We ran r2SCAN on CrMnCo₂ (I4/mmm) and found that its volume-normalized absorption cross section of a small nanosphere in water (400–700 nm) is 9.2 μm²/μm³ and its volume-normalized absorption cross section of a small nanosphere in water (700–1350 nm) is 3.4 μm²/μm³. We ran r2SCAN on Ba₂AgAu₂ (Immm) and found that its Ba 5d projected DOS at the Fermi level (states/eV per Ba atom) is 0.75, its Ag 4d projected DOS at the Fermi level (states/eV per Ag atom) is 0.029 and its Au 5d projected DOS at the Fermi level (states/eV per Au atom) is 0.043. We ran r2SCAN on BaBi₂F₁₁ (Ibam) and found that its product of resistivity and electron mean free path along the least favourable axis is 322 ×10⁻¹⁶ Ω m². We ran r2SCAN on Zr3Cu2Zn (Fd-3m) and found that its mean net atomic charge of Zr from Bader analysis is 0.78 e, its mean net atomic charge of Cu from Bader analysis is -0.88 e and its mean net atomic charge of Zn from Bader analysis is -0.49 e. When CaPb₂PuO₆ (P2₁/c) is calculated with r2SCAN shifted to the HSE06 gap, the theoretical absorption edge offset above Eg is 0.17 eV, the direct absorption onset at α = 10 μm⁻¹ is 3.64 eV, the direct absorption coefficient at 589 nm is 0.00 per μm and the ideal solar cell efficiency for a 0.5 μm thick absorber with direct absorption only is 8.4 %. We ran r2SCAN on V₄Mn₂Zn₃C₃ (C2/c) and found that its magnetic moment is 0.42 μB per atom. We ran r2SCAN on Fe₂GeP (P2₁/c) and found that its bulk modulus K is 145 GPa. When Cu₂PS₅ (P1) is calculated with HSE06, the theoretical energy band gap is 1.03 eV. When RbCoAsCl₆ (C2) is calculated with r2SCAN+U+rVV10, the energy above the ground-state hull is 70 meV per atom and the volumetric mass density is 2.79 g/cm^3. We ran r2SCAN on SrIrSi₂ (Cmcm) and found that its bare conduction-electron plasma energy Ep is 4.85 eV, its lowest principal unscreened plasma frequency is 3.04 eV, its lowest plasmon energy ħω_pl is 15.77 eV, its −ε1/ε2 at 633 nm is 0.15, its fraction of incident sunlight absorbed by an opaque specimen is 43 % and its luminous transmittance of a 10 nm thick film is 38 %. When BaAuSn₃ (I4mm) is calculated with r2SCAN (remark: metallic, and in good metals electrons carry most of the heat), the electronic thermal conductivity from the Wiedemann–Franz law at room temperature is 37 W/(m K), the B/G ratio is 2.44, the longitudinal sound velocity is 3.29 km/s, the transverse sound velocity is 1.69 km/s, the average elastic wave velocity vm is 1.90 km/s, the characteristic Debye temperature Θ is 184 K and the glass limit of κ_lat is 0.40 W/(m K). When PtHI (Ama2) is calculated with r2SCAN+rVV10, the c-axis electron effective mass is 0.67 m0, the electron mass parallel to the a-axis is 1.2 m0 and the electron effective mass me* along the b direction is 3.5 m0. When YRh₆P₄ (P6̄) is calculated with r2SCAN, the Y 4d projected DOS at the Fermi level (states/eV per Y atom) is 0.34, the Rh 4d projected DOS at the Fermi level (states/eV per Rh atom) is 0.49 and the P 3p projected DOS at the Fermi level (states/eV per P atom) is 0.19. We ran HSE06 on C10H8Cl2CuN2 (P-1) and found that its theoretical minimum direct band gap is 3.27 eV. When Hf₆MnAl₂ (P6̄2m) is calculated with r2SCAN, the enthalpy of formation is -0.23 eV per atom. When Ba₃ScGa₂O₈ (C2/m) is calculated with HSE06, the maximum absolute site-projected moment within O spheres is 0.43 Bohr magnetons.